crystal	space group	theory	effective mass of electrons [m_e]
Cs4HoY3Se8	R-3m, no. 166	r2SCAN+rVV10	0.48